[r²SCAN] Ni5GeSi in P4/mmm, +2% biaxial strain in the (110) plane, other dimensions held: density of states within about 0.2 eV of the Fermi energy = 0.273 states/eV per atom, strain energy per atom = 12.43 meV/atom, average of the two in-plane principal stresses (tension taken as positive) = 8.303 GPa
[DFT-LDA] CsCl-type HfRh: density of states within about 0.2 eV of the Fermi energy = 0.874 states/eV per atom, average Fermi velocity = 5.823 10⁵ m/s
[HSE] NbCaO3 in Pm-3m, on the lattice of CaVO3: density of states within about 0.2 eV of the Fermi energy = 0.163 states/eV per atom
[v2-sregTM] GaRe2Ta in P4/mmm, on the lattice of TaMn2Ga: density of states within about 0.2 eV of the Fermi energy = 0.734 states/eV per atom, average Fermi velocity = 4.654 10⁵ m/s
[MS-B86bl] GaAlPt2Ca in P4/nmm, on the lattice of CaPt2AlSi: density of states within about 0.2 eV of the Fermi energy = 0.462 states/eV per atom
[GGA-PBEsol] Sn2Hg2S3Te in P4mm: density of states within about 0.2 eV of the Fermi energy = 0.342 states/eV per atom
[HSE] IrCuLa2As2O2 in P-4m2, -3% biaxial strain in the (001) plane: density of states within about 0.2 eV of the Fermi energy = 0.305 states/eV per atom
[GGA-PBEsol] GaMn5 in Cmmm: density of states within about 0.2 eV of the Fermi energy = 0.990 states/eV per atom, spin polarisation in the vicinity of the Fermi level = 38.67 %, isotropic shear modulus μ (Hill approximation) = 100.9 GPa, modulus of elasticity (Hill average) = 263.2 GPa, largest local spin magnetic moment μ_spin = 2.636 μB, VRH Poisson's ratio = 0.305